| compound | space group | case | method | remark | result |
|---|---|---|---|---|---|
| Ruddlesden-Popper phase Sr₂TiO₄ | - | (001) film at -0.5% biaxial strain, space group I4/mmm | PBEsol | not checked against measurements | strain energy relative to the unstrained cell 4.1 meV per formula unit; mean in-plane stress (positive for tension) -1.4 GPa |
| amorphous InGaZnO4 of low density (5.24 g/cm³) | - | O atom (bonded to 2 Ga and 1 Zn; 2.95 Å from the defect) at an O vacancy holding one H (charge +1; as H on metal; the missing O was bonded to 2 Ga and 1 Zn; nearest metals Ga at 1.8 Å, Zn at 2.0 Å, Ga at 2.7 Å, Zn at 3.1 Å and Zn at 3.6 Å) | LAK on r²SCAN geometries | such values missed their lab check; a learned potential made the glass | ¹⁷O NMR quadrupolar coupling parameter C_Q -4.80 MHz |
| amorphous SiO2 with 4.1 OH per nm² | - | band of the Si-O stretch of OH bonded to Si (mixed with the motion of the slab's own bonds; the higher in wavenumber of 2 such; one mode per cell) at the reacting site before the step O-H* + SiPh(OMe)3 → O-SiPh(OMe)2* + MeOH, 1.5 nm² cell | rev-vdW-DF2 | not checked against measurements; one small patch, and a learned potential made the glass | integrated IR absorption intensity per cell, polarised along the surface normal 48 km/mol |
| a-HfO₂/a-In₃GaZn₂O₈ interface with a nearby oxygen vacancy | - | 0.5 Å into the amorphous In3GaZn2O8 from interface 1, total charge +1, reaction: H in the O vacancy → the vacancy + H on a nearby anion | r²SCAN + transition-state theory with a kT/h prefactor | one path at one site in one model; the products have a lower arrangement; not checked against measurements | log10 kr (s⁻¹, ZPE-corrected, T = 125 °C) -0.9; log10 kr (s⁻¹, ZPE-corrected, T = 400 °C) 4.9 |
| half-monolayer (2×1) phase of O in triply coordinated sites on Mo(110) | - | O atom (bonded to C, and to 2 Mo of the surface) of intact adsorbed acetylacetone (enol), coverage 0.89 per nm² | RPBE ΔSCF on r²SCAN+rVV10 geometries | its lab check passed, but had no case like this; at best metastable, as a reacted form is lower | O 1s XPS peak position on a Fermi-referenced binding-energy scale calibrated with one measured line 531.99 eV |
| reaction Mo((CH3)3CNH)(NH3)* → Mo((CH3)3CNH)(NH2)* + H* on Mo/N-terminated β-Mo2N(001) | - | - | rev-vdW-DF2 | this method missed its lab check; the program warned about an electronic state | intrinsic activation energy of the surface step, from the adsorbed reactant 0.54 eV |
| Si–C bond cleavage in the low-k organosilicate cluster model Si(OH)₃–CH₃ by OH⁻ with N(CH₃)₄⁺ in aqueous solution | - | 3 further explicit waters, etchant at 1 mol/L, its parts already together, associative path | ωB97M-V/SMD//B3LYP-D4 | this method missed its lab check | ΔEel(separated reactants → reactant complex) -78.6 kJ/mol; Eel(TS1, Si-O formation) − Eel(separated reactants) -19.5 kJ/mol; electronic energy of the intermediate (IM, adduct) relative to the separated-reactant asymptote -44.7 kJ/mol; electronic energy of the second transition state (Si–C bond breaking with hydrogen transfer) with respect to the isolated reactants 47.6 kJ/mol; product complex (PC) electronic energy relative to infinitely separated reactants -160.9 kJ/mol |
| Si monomer on Ni(111) | - | - | transition-state theory on r²SCAN+rVV10 with RPBE's prefactor | this method missed its lab check on barriers; only a scale, as the barrier is under 3 kT | Γ_hop per path in the easiest direction at 250 °C 2.9e+11 s⁻¹; Γ_hop per path in the easiest direction at 400 °C 5.2e+11 s⁻¹ |
| gaseous MeN=CH2 | - | name: N-methylmethanimine | B2GP-PLYP-D3(BJ)//ωB97X-D3(BJ) | - | vertical IP 9.91 eV; first adiabatic ionization energy 8.99 eV |
| OH-terminated amorphous HfO₂ (6.7 OH nm⁻²) | - | reaction [C2H5S]* + HfCl4 → Cl* + [C2H5S]HfCl3 at a full inhibitor layer of ethanethiol (bound by EtSH + OH* → C2H5S* + H2O; 3.3 per nm²), less one molecule per cell,, 1.19 nm² cell | HSE06-D3(BJ)//r²SCAN+rVV10 | not checked against measurements; from a constrained structure, not a true saddle; one patch of a glass that a learned potential made; the true top may be higher | ETS relative to the separated reactants -1.24 eV; activation energy from the adsorbed state 1.13 eV |
| 2H-molybdenum(IV) selenide | - | Ge_Mo defect, with the pure elements as reservoirs | HSE06 | a hybrid suits this metal reservoir poorly; not checked against measurements | formation energy with the Fermi level at midgap 4.30 eV; lowest-formation-energy charge state at midgap -1 e; E_form at the VBM (q = 0) 4.56 eV; E_form at the VBM (q = -1) 5.01 eV; E_form at the VBM (q = -2) 5.97 eV |
| h-boron nitride | - | (O_N + V_B) complex, at the measured lattice, charge -2 | r2SCAN | - | average Bader charge of 2 N atoms 4.4 Å from the defect center -2.20 e |
| atomically flat, clean P6322 Al₅W (101̄0) surface with Al termination | - | primitive surface cell | r²SCAN + Boltzmann transport | this method missed its lab check on pure metals | 1 - p (0 for a specular surface) 0.414; surface-scattering contribution to the resistivity–thickness product per surface, thick-film limit, averaged over current directions 21.69 μΩ cm nm; Δρ·d per surface, thick-film limit, I ∥ [12̄10] 11.03 μΩ cm nm; Δρ·d per surface, thick-film limit, I ∥ [0001] 32.57 μΩ cm nm; unrelaxed 1 − p, with p the Fuchs specularity parameter (0 for specular reflection) 0.426; thickness-normalised excess resistivity Δρ·d for one surface of a thick film, 100% diffuse scattering 52.37 μΩ cm nm |
| gaseous Mo(SiH3)(OH)Cl3 | - | - | ωB97M-V//ωB97X-D3(BJ) | - | ground-state spin degeneracy 2S+1 2 |
| a free-standing (010) film of 6 cation layers cut from polar orthorhombic (Pca21) Hf0.5Zr0.5O2 | - | polar axis c, Hf and Zr in alternate planes, 2×1 cell, bare | r²SCAN on r²SCAN+rVV10 geometries | not checked against measurements | surface formation energy (mean of both faces) 1.8 J/m²; ΔE_tot w.r.t. the bulk P21/c phase 542.3 meV per cation; relative energy of the parent bulk polymorph, referenced to bulk monoclinic P21/c 54.6 meV per cation; absolute vacuum-level difference between the two surfaces 0.00 eV |
| 0.25 ML O(hcp)/Ru(0001)-(2×2) | - | surface Ru atom (bonded to 9 Ru, and to S of the adsorbate; 1.2 Å below the adsorbate-free surface's top heavy atom) beside intact adsorbed MeSH, coverage 0.99 per nm² | r²SCAN ΔSCF on r²SCAN+rVV10 geometries | its lab check passed, but had no case like this | Ru 3d5/2 XPS peak position on a Fermi-referenced binding-energy scale calibrated with one measured line 279.65 eV; ΔEB(Ru 3d5/2) relative to the substrate line -0.34 eV; initial-state contribution to the substrate-referenced ruthenium 3d5/2 binding-energy shift -0.36 eV; final-state contribution to the Ru 3d5/2 core-level shift relative to the substrate peak 0.02 eV |
| Rh(111) under a methylated silica monolayer that faces it with 4 methyl groups per Si8O12 cell | - | a model of a low-k dielectric | RPA | not checked against measurements; an idealized interface; sensitive to the k-points | work of adhesion 0.145 J/m² |
| amorphous oxide with a metal composition of In:Ga:Zn = 1:2:1 | - | O atom (bonded to 1 Ga and 2 Zn; 3.55 Å from the defect) at interstitial H (charge +1; as a hydroxyl; nearest metals Zn at 2.4 Å, In at 2.6 Å, In at 2.6 Å, Ga at 2.9 Å and Ga at 3.0 Å) | LAK on r²SCAN geometries | such values missed their lab check; a learned potential made the glass | ¹⁷O NMR quadrupolar coupling parameter C_Q 4.86 MHz |
| clean Rh(111) surface | - | surface Rh atom (bonded to 9 Rh, and to C of the adsorbate; level with the adsorbate-free surface's top heavy atom; one of 3 alike) beside the adsorbed product of the step InMe3 → InMe2* + Me*, coverage 1.01 per nm² | r²SCAN+rVV10 | the product may have lower forms | minimum Rh–Rh bond length 2.65 Å; maximum Rh–Rh bond length 2.71 Å; d(Rh–C_ads) 2.27 Å |
| Ti lattice-matched in-plane to an Re(0001) substrate | - | 1 monolayer | r²SCAN+rVV10 | - | workfunction 4.40 eV; minimum first-layer–substrate Re distance 2.63 Å; Bader charge q per atom, first atomic layer 0.47 e; surface-layer spin moment per atom, magnitude, from Hirshfeld analysis 0.78 μB; d-band center of the top layer relative to the Fermi level 1.32 eV |
| [Sn(HPO₄)(OH)₂]2- in aqueous media | - | trigonal pyramidal, singlet, ligand bound by 1 phosphoryl O, protonated at phosphoryl O; ligand, in any protonation state: phosphate | ωB97M-V/SMD//B3LYP-D4 with 12 explicit outer waters | - | summed IAO partial charge of the outer waters -0.75 e |
| O vacancy with 2 La in place of 2 Hf beside it near the interface of monoclinic HfO2(001) on amorphous SiO2 | - | 0.7 Å into the monoclinic HfO2 from interface 1 | HSE06 | one site in one model; this method missed its lab check | A_iso(17O) of the atom with the highest spin population, q = +1 -47.1 MHz |
| amorphous Si3N4 with 4.3 NH2 and 4.3 NH per nm² | - | C atom (in C4H8O; bonded to 3 H and C) of reacted butanal (inserted into a surface Si-N bond), coverage 0.86 per nm² | PBEsol ΔSCF on r²SCAN+rVV10 geometries | its lab check passed, but had no case like this; one small patch, and a learned potential made the glass; the surface is metastable, as it has a lower form; other products may be lower | carbon 1s ionisation energy referred to the adsorbate-free surface's vacuum level after calibration against a single measured line 289.56 eV |
| Co2Si-type dinickel germanide | - | r2SCAN structure, axes b < a < c | r2SCAN | - | Sharvin conductance per unit area through the (001) plane 0.563 ×10¹⁵ S/m²; Sharvin conductance per unit area through the (100) plane 0.642 ×10¹⁵ S/m²; Sharvin conductance per unit area through the (010) plane 0.610 ×10¹⁵ S/m²; Sharvin conductance per unit area through the (110) plane 0.639 ×10¹⁵ S/m²; Sharvin conductance per unit area through the (101) plane 0.632 ×10¹⁵ S/m²; Sharvin conductance per unit area through the (011) plane 0.604 ×10¹⁵ S/m² |
| substitutionally doped 2H-WSe₂ (P63/mmc, P on Se, site fraction 6.25%, N_P = 2.0×10²¹ cm⁻³) | - | bulk layered crystal, periodic array of neutral dopants, at the undoped r2SCAN+rVV10 lattice, no spin-orbit coupling | LAK on r²SCAN+rVV10 geometries | not checked against measurements | energy of the VBM above the Fermi level for the undoped host at the same hole concentration, assuming rigid bands 0.466 eV; electronic density of states at EF from the undoped band structure, held rigid with the same number of valence band holes 1.1e+22 per eV per cm³ |
| titanium disilicide (TiSi₂) | Fddd | (110) surface, outer planes as cut: Si2/Ti2/Si2/Si2 at depths of 0.0/0.7/1.4/2.1 Å, axes: 4.8 × 8.3 × 8.5 Å | rev-vdW-DF2 | not checked against measurements | surface formation energy 2.4 J/m² |
| hydroxylated ZrO₂(1̄11) in the monoclinic phase, with 4.5 bridging OH/nm² | - | reaction O-H* + HfCp(NMe2)3 → O-Hf(NMe2)3* + CpH (HfCp(NMe2)3 = (cyclopentadienyl)tris(dimethylamido)hafnium), 1.33 nm² cell | optB88-vdW//r²SCAN+rVV10 | not checked against measurements; other bonds change too | ΔE, separated reactants → adsorbed products -2.97 eV; ΔE, separated reactants → separated products -2.30 eV; reaction energy for desorption of the gaseous product 0.67 eV |
| cubic SrTiO3 | Pm-3m | interstitial Co, in the growth that favours it most, with chemical potentials relative to the elements of 0 eV for Co | r²SCAN with HSE06 band edges | a lower state may be missing; not checked against measurements | E_form at the VBM (q = +5) -3.80 eV; E_form at the VBM (q = +4) -4.06 eV; E_form at the VBM (q = +3) -3.19 eV; E_form at the VBM (q = +2) -1.75 eV; E_form at the VBM (q = +1) 0.91 eV; formation energy with the Fermi level at midgap 1.58 eV |
| Si–O bond-breaking reaction of the SiO₂ model cluster Si(OH)F₂-OSiH₃ with HF and AcOH in water | - | 3 further explicit waters, etchant at 1 mol/L, its parts already together, associative path | B3LYP-D4/C-PCM | this method missed its lab check | increase in Gibbs energy at 25 °C across the pair of points setting the barrier in ωB97M-V 33.5 kJ/mol |
| clean In₀.₅Ga₀.₅As(110) slab | - | - | r²SCAN ΔSCF on r²SCAN+rVV10 geometries | its lab check passed, but had no case like this; the alloy is an ordered stand-in; its calibration, in a metal, may not carry over | In 3d5/2 core-electron binding energy (CEBE) in the slab interior at ~4 Å depth, referred to vacuum and anchored to one measured line 449.01 eV; Ga 2p3/2 core-electron binding energy (CEBE) in the slab interior at ~4 Å depth, referred to vacuum and anchored to one measured line 1121.79 eV; As 3d5/2 core-electron binding energy (CEBE) in the slab interior at ~4 Å depth, referred to vacuum and anchored to one measured line 45.48 eV |
| bare CoSi2(111), ending in a Si-Co-Si trilayer | - | surface Co atom (bonded to 6 Si, and to Cl and Ta of the adsorbate; 0.5 Å below the adsorbate-free surface's top heavy atom) beside reacted TaCl5 (split into Cl3Ta (on Co and Si), Cl (on Si) and Cl (on Co and Si)), coverage 0.91 per nm² | PBEsol ΔSCF on r²SCAN+rVV10 geometries | its lab check passed, but had no case like this; other products may be lower | ΔEB(Co 2p3/2) relative to the substrate line -0.26 eV |
| the reaction AlH2(Cp)* → AlH2* + (Cp)* on Al/Ni-terminated NiAl(110) | - | - | rev-vdW-DF2 | this method missed its lab check; no saddle was found on the path | barrier along the proposed path, relative to the adsorbed reactant 0.60 eV; maximum energy along the proposed reaction path, relative to the gas-phase reactant -1.47 eV |